First-principles data

RPBE ΔSCF on r2SCAN+rVV10 geometries predicts that an N atom (in C2H6N; bonded to 2 C, and to 2 Ru of the surface) of the adsorbed product of the step Ta(NMe2)5 → Ta(NMe2)4* + NMe2* on clean Ru(0001) surface (0.99 nm⁻² coverage) (remark: not checked against measurements; the product may have lower forms) has a N 1s core-electron binding energy shift ΔCEBE relative to the mean over non-equivalent N atoms with 2 C and Ta as bonded neighbours in Ta(NMe2)5 vapour, after adding the work function of the surface without the adsorbate of 0.69 eV.
r2SCAN+rVV10 predicts that w-GaN:B with B at 25% of cation sites (fully relaxed Ga36B12N48 supercell, one special quasi-random structure) has an effective coordination of Ga atoms of 4.0, a mean interatomic distance from Ga to its bonded neighbors of 1.927 Å, an effective coordination of B atoms of 3.8, a mean interatomic distance from B to its bonded neighbors of 1.625 Å, an effective coordination of N atoms of 3.2 and a mean interatomic distance from N to its bonded neighbors of 1.783 Å.